Computed values

1. a-Al2O3 with an OH site density of 7.2 sites/nm², trimethylindium adsorbed on a full inhibitor layer of (dimethylamino)trimethylsilane (bound by SiMe3(NMe2) + H* → SiC3H9* + C2H7N; 2.7 per nm²), less one molecule per cell,, 1.11 nm² periodic slab model: r2SCAN+rVV10 (remark: one patch of a glass that a learned potential made; the slab has a lower form) minimum interatomic distance between In of the adsorbed molecule and O of the substrate surface 2.29 angstrom, precursor In height above the top non-hydrogen atom of the undisturbed layer -1.4 angstrom, total Bader charge of the adsorbed molecule -0.04 e